Formula  System  Functional  Remark  Result
originally clean (10-10) surface of β-Si3N4 after replacement of 2 N with 3 O per site at a site density of 1.5 nm⁻²  surface unit cell of 1.32 nm²  r²SCAN+rVV10  a rebuilt layer, which a real surface needn't reach; from a provisional projection  mean ICOHP of the intact Si–N back bonds before modification, for surface Si bonded to 1 O of the added atoms -7.81 eV; average Si-N back-bond ICOHP after surface modification (unbroken bonds, surface Si with 1 added O) -8.05 eV
AlN(10-10), with one F on each top Al and one H on each top N, after adsorbing 6.5 HF per nm²  surface unit cell of 0.93 nm²  r²SCAN+rVV10  a rebuilt layer, which a real surface needn't reach; from a provisional projection  mean ICOHP of the intact Al–N back bonds before modification, for surface Al bonded to 1 F of the added atoms -5.57 eV; average Al-N back-bond ICOHP after surface modification (unbroken bonds, surface Al with 1 added F) -5.61 eV